DFT results

HSE06 predicts that a film, in (001) orientation, of Ni<sub>3</sub>P (approximately 10 Å thick) has a vacuum work function of 4.24 eV.
PBEsol gives a film, in (001) orientation, of NiScMg (thickness: approx. 8 Å, indexing: ordered cell, substitution: In for outermost Mg) a vacuum work function of 3.81 eV.
PBEsol predicts that the orthorhombic In<sub>8</sub>Au<sub>3</sub>Pd<sub>2</sub> (010) surface (Cmmm, No. 65) (thickness t = 13.0 Å) has a vacuum work function of 4.42 eV.
HSE06 gives a film, in (001) orientation, of Zn<sub>2</sub>Ti<sub>3</sub>O (thickness: approx. 8 Å, indexing: ordered cell, substitution: Zr for outermost Ti) a vacuum work function of 3.34 eV.
r2SCAN predicts that the tetragonal Ir<sub>4</sub>RuW<sub>5</sub> (101) surface (P4/mmm, No. 123) (thickness t = 10.9 Å) has a vacuum work function of 4.54 eV.
PBEsol predicts that the cubic BiCs<sub>2</sub>F<sub>6</sub> (111) surface (Fm-3m, No. 225) (thickness t = 21.5 Å) has a vacuum work function of 5.64 eV.
r2SCAN+SOC predicts that the tetragonal Mo<sub>8</sub>Ta (110) surface (I4/mmm, No. 139) (thickness t = 13.3 Å) has a vacuum work function of 4.54 eV.
BEEF-vdW gives the orthorhombic InCu<sub>2</sub>Pt<sub>3</sub> (010) surface (Cmmm, No. 65) (thickness t = 6.0 Å) a vacuum work function of 5.05 eV.
HSE06 predicts that the cubic ZnCuLaMg (110) surface (F-43m, No. 216) (thickness t = 12.2 Å) has a vacuum work function of 2.93 eV.
HSE06 gives a film, in (11-20) orientation, of CoRuNb (~8 Å thick, outermost Co replaced by Cu) a vacuum work function of 4.98 eV.
HISS predicts that a film, in (110) orientation, of BiFr<sub>3</sub> (~10 Å thick, outermost Fr replaced by Li) has a vacuum work function of 3.10 eV.
r2SCAN gives a (001) film of Nb2Ru (about 10 Å thick) a vacuum work function of 4.08 eV.
r2SCAN+rVV10 predicts that the rhombohedral Al<sub>4</sub>Cu<sub>2</sub>Co (11-20) surface (R-3m, No. 166) (thickness t = 4.1 Å) has a vacuum work function of 4.45 eV.
PBEsol predicts that a (10-11) film of SrZn2 (about 14 Å thick) has a vacuum work function of 2.62 eV.
PBEsol gives a film, in (110) orientation, of NbTaSi (thickness ≈ 9 Å, indexed as {112} in the underlying tetragonal cell, Hf substituted for the outermost Ta) a vacuum work function of 3.70 eV.
HLE17 predicts that the (110) surface of ScZrN2 (P4/mmm) (9.0 Å film) (remark: doubtful) has a vacuum work function of 2.93 eV.
HSE06 gives the (010) surface of ZrNbNiP (P21/m) (8.9 Å film) a vacuum work function of 3.69 eV.
HSE06 predicts that the orthorhombic FeNbGe (010) surface (Pnma, No. 62) (thickness t = 7.6 Å) has a vacuum work function of 4.44 eV.
optB86b-vdW gives the trigonal Hf<sub>2</sub>ScN<sub>3</sub> (10-10) surface (P-3m1, No. 164) (thickness t = 13.7 Å) a vacuum work function of 4.27 eV.
HSE06 predicts that the orthorhombic V<sub>2</sub>TaSi<sub>6</sub> (001) surface (C222, No. 21) (thickness t = 6.4 Å) has a vacuum work function of 4.26 eV.
HSE06 gives the (110) surface of PuTe (Fm-3m) (6.5 Å film) a vacuum work function of 2.88 eV.
HSE06 gives the tetragonal V<sub>2</sub>Ta<sub>3</sub>C<sub>5</sub> (110) surface (I4/mmm, No. 139) (thickness t = 4.3 Å) a vacuum work function of 3.30 eV.
N12-SX predicts that a film, in (001) orientation, of ScAs (~14 Å thick, outermost Sc replaced by Ti) (remark: doubtful) has a vacuum work function of 3.81 eV.
r2SCAN+SOC gives the triclinic Sc<sub>2</sub>GeTe<sub>4</sub> (001) surface (P-1, No. 2) (thickness t = 6.4 Å) a vacuum work function of 5.59 eV.